A neutral P vacancy (next to 3 Ag and 6 Ca) in Ca3Ag3AsP2 (P3) (27-atom cell) was studied in DFT-HSE06, where its largest atomic spin magnetic moment equals 0.035 Bohr magnetons.
Within revPBE+D3(BJ), Sn incorporated on the Sb sublattice in B2AsSb (R3m) (1 out of 7) is found to have a substitutional energy of 0.8 eV.